First-principles data

Crystal & System & Theory & Remark & Result \\
\hline
V_Mo point defect in a suspended 2H-MoSe₂ monolayer & - & HSE06 & may be a broken-symmetry spin state; such sites, shapes and spins missed their lab check & net spin polarization N_↑ − N_↓ in the -2 charge state 0.0 Bohr magnetons \\
N-for-O substitution with extra H near the interface of a-SiO₂ capping a-InGaZnO₄ (model 2) & 1.5 Å into the amorphous InGaZnO4 from interface 1 & HSE06 & one site in one model; the passivant doesn't stay bonded at the defect; its depth differs with its charge & net spin moment of the cell at charge +4 2 Bohr magnetons; Hirshfeld spin moment of the N atom carrying the most spin, charge state +4 1.00 Bohr magnetons \\
C interstitial within a freestanding 1T-SnS₂ monolayer & - & HSE06 & the same atoms are lower as another defect; such sites, shapes and spins missed their lab check & net spin polarization N_↑ − N_↓ in the +2 charge state 0.0 Bohr magnetons; minimum C–S distance for defect charge +2 1.84 Å; Bader charge of the C atom in charge state +2 -0.54 e; net spin polarization N_↑ − N_↓ in the +1 charge state 1 Bohr magnetons; minimum C–S distance for defect charge +1 1.83 Å; Bader charge of the C atom in charge state +1 -0.54 e \\
near-interface O vacancy in GeO₂/Ge(001) & 4.9 Å into the amorphous GeO2 from interface 2, at a site bonded to 2 Ge & HSE06 & one site in one model & net spin moment of the cell at charge +1 1 Bohr magnetons; minimum Ge–Ge distance across the vacancy (q = +1) 4.93 Å; Hirshfeld spin moment of the Ge atom carrying the most spin, charge state +1 0.60 Bohr magnetons \\
hydrogen at an interstitial site near the interface of nitrided SiO₂ with the polar basal faces of 4H-SiC & 4.9 Å into the 4H-SiC from interface 1, the Si face, (0001), of 4H-SiC against nitrided SiO2, bonded to 1 C + 1 Si at charge +1, bonded to 2 Si at charge -1 & HSE06 & one site in one model & net spin moment of the cell at charge +1 0.00 Bohr magnetons; shortest bond length of the H atom, to C, charge state +1 1.103 Å; IAO partial charge on H (charge state +1) 0.23 e \\
an O vacancy with added S near the interface of amorphous Al2O3 on amorphous InGaZnO4 & 2.4 Å into the amorphous InGaZnO4 from interface 1 & HSE06 & one site in one model & net spin moment of the cell at charge +2 0.00 Bohr magnetons; shortest bond length of the S atom, to O, charge state +2 1.655 Å; IAO partial charge on S (charge state +2) 0.19 e \\
interstitial H near Si₃N₄-covered polar faces of GaN & 0.9 Å into the amorphous Si3N4 from interface 2, the N face, (000-1), of GaN against Si3N4, bonded to 1 N at charge +1, bonded to 1 Si at charge -1 & HSE06 & one site in one model & net spin moment of the cell at charge +1 0.00 Bohr magnetons; shortest bond length of the H atom, to N, charge state +1 1.018 Å; IAO partial charge on H (charge state +1) 0.30 e \\
near-interface O vacancy with both H and F added, for a-HfO₂ on a-In₃GaZn₂O₈ & 0.1 Å into the amorphous HfO2 from interface 1 & HSE06 & one site in one model & net spin moment of the cell at charge +2 0.00 Bohr magnetons \\
O vacancy near the amorphous HfO₂/amorphous InGa₃Zn₂O₈ interface & 2.6 Å into the amorphous InGa3Zn2O8 from interface 2, at a site bonded to 1 Ga + 1 In + 1 Zn & HSE06 & one site in one model & net spin moment of the cell at charge 0 0.00 Bohr magnetons; minimum cross-vacancy Zn-In distance, q = 0 2.76 Å \\
adsorbed Cl atom (Cl_ad) on free-standing monolayer 1T-ZrS₂ & - & HSE06 & such sites, shapes and spins missed their lab check & net spin polarization N_↑ − N_↓ in the +1 charge state 0.0 Bohr magnetons; minimum Cl–S distance for defect charge +1 2.00 Å; height of chlorine above the surface atomic plane of the 2D layer (charge state +1) 1.91 Å; Bader charge of the Cl atom in charge state +1 -0.17 e; net spin polarization N_↑ − N_↓ in the 0 charge state 1 Bohr magnetons; minimum Cl–Zr distance for defect charge 0 2.59 Å \\
O vacancy near the amorphous Al₂O₃/amorphous SiO₂ interface & 1.7 Å into the amorphous SiO2 from interface 1, at a site bonded to 2 Si & HSE06 & one site in one model & net spin moment of the cell at charge +2 0.00 Bohr magnetons; minimum Si–Si distance across the vacancy (q = +2) 5.15 Å \\
an O vacancy with added 2 H near the interface of amorphous Al2O3 on amorphous InGaZn4O7 & 6.4 Å into the amorphous InGaZn4O7 from interface 1 & HSE06 & one site in one model; the passivant doesn't stay bonded at the defect & net spin moment of the cell at charge +2 0.00 Bohr magnetons \\
single Ar atom on freestanding 1L h-BN with one V_B defect & at the transition state for passing through & RPBE-D3(0) on r2SCAN+rVV10 geometries & - & total magnetic moment μ_tot (spin contribution) 1 Bohr magnetons; size of the largest atomic moment that opposes the main one (in its PAW sphere) 0.50 μB; size of the largest atomic moment (in its PAW sphere) 0.55 μB \\
isolated gold adatom on an unsupported 2H-WSe₂ monolayer & - & HSE06 & such sites, shapes and spins missed their lab check & net spin polarization N_↑ − N_↓ in the +1 charge state 0.0 Bohr magnetons; minimum Au–Se distance for defect charge +1 2.72 Å; height of gold above the surface atomic plane of the 2D layer (charge state +1) 1.96 Å; Bader charge of the Au atom in charge state +1 0.25 e; net spin polarization N_↑ − N_↓ in the 0 charge state 1 Bohr magnetons; minimum Au–Se distance for defect charge 0 2.61 Å \\
interstitial H near the Si(110)/SiO₂ interface & 7.5 Å into the Si from interface 2, bonded to 2 Si at charge +1, bonded to 1 Si at charge -1 & HSE06 & one site in one model & net spin moment of the cell at charge -1 0.00 Bohr magnetons; shortest bond length of the H atom, to Si, charge state -1 1.697 Å; IAO partial charge on H (charge state -1) -0.24 e \\
substitutional defect Bi_S in an unsupported 2H-WS₂ sheet one monolayer thick & - & HSE06 & such sites, shapes and spins missed their lab check & net spin polarization N_↑ − N_↓ in the +1 charge state 2 Bohr magnetons; minimum Bi–W distance for defect charge +1 2.94 Å; Bader charge of the Bi atom in charge state +1 0.48 e; net spin polarization N_↑ − N_↓ in the 0 charge state 1 Bohr magnetons; minimum Bi–W distance for defect charge 0 2.85 Å; Bader charge of the Bi atom in charge state 0 0.32 e \\
an O vacancy near the interface of amorphous HfO2 on amorphous InGaZnO4 & 2.7 Å into the amorphous InGaZnO4 from interface 1, at a site bonded to 1 Ga + 1 In + 1 Zn & HSE06 & one site in one model & net spin moment of the cell at charge 0 0.00 Bohr magnetons; minimum cross-vacancy Zn-In distance, q = 0 2.91 Å \\
substitutional defect Cu_Te in an unsupported 2H-MoTe₂ sheet one monolayer thick & - & HSE06 & such sites, shapes and spins missed their lab check & net spin polarization N_↑ − N_↓ in the -1 charge state 2 Bohr magnetons; minimum Cu–Mo distance for defect charge -1 2.62 Å; Bader charge of the Cu atom in charge state -1 -0.07 e \\
one He atom on free-standing monolayer 1T-HfS2 with one S vacancy in the upper face & in its physisorption well on the upper side & r2SCAN+rVV10 & - & total magnetic moment μ_tot (spin contribution) 0.00 Bohr magnetons \\
O vacancy near the interface in Hf₀.₅Zr₀.₅O₂/SiO₂/Si(001) & 0.1 Å into the amorphous SiO2 from interface 3, the second interface of SiO2 with Hf0.5Zr0.5O2, at a site bonded to 2 Hf + 1 Zr & HSE06 & one site in one model & net spin moment of the cell at charge +1 1 Bohr magnetons; minimum cross-vacancy Hf-Zr distance, q = +1 3.22 Å; Hirshfeld spin moment of the Hf atom carrying the most spin, charge state +1 0.49 Bohr magnetons \\
oxygen vacancy (V_O) in the vicinity of the Al₂O₃/Al₀.₂₅Ga₀.₇₅N(0001) interface & 4.7 Å into the amorphous Al2O3 from interface 2, the N face, (000-1), of Al0.25Ga0.75N against Al2O3, at a site bonded to 3 Al & HSE06 & one site in one model & net spin moment of the cell at charge +1 1 Bohr magnetons; minimum Al–Al distance across the vacancy (q = +1) 3.18 Å; Hirshfeld spin moment of the Al atom carrying the most spin, charge state +1 0.28 Bohr magnetons \\
O vacancy with added NH near the a-Al₂O₃/a-In₃GaZn₂O₈ interface & 0.4 Å into the amorphous In3GaZn2O8 from interface 1 & HSE06 & one site in one model & net spin moment of the cell at charge +3 1 Bohr magnetons; Hirshfeld spin moment of the N atom carrying the most spin, charge state +3 0.55 Bohr magnetons \\
one H2 molecule on free-standing monolayer h-BN with a single N vacancy & the relaxed defect's two sides differ, and one is called the upper, in its physisorption well on the upper side & RPBE-D3(0) on r2SCAN+rVV10 geometries & the molecule can also react with the sheet & total magnetic moment μ_tot (spin contribution) 1 Bohr magnetons \\
Ge vacancy near the interface of pseudomorphic Si₀.₅Ge₀.₅ on Si(001) & 4.9 Å into the Si0.5Ge0.5 from interface 1, at a site bonded to 2 Ge + 2 Si & HSE06 & one site in one model & net spin moment of the cell at charge -1 1 Bohr magnetons; minimum cross-vacancy Si-Ge distance, q = -1 2.77 Å; Hirshfeld spin moment of the Si atom carrying the most spin, charge state -1 0.26 Bohr magnetons \\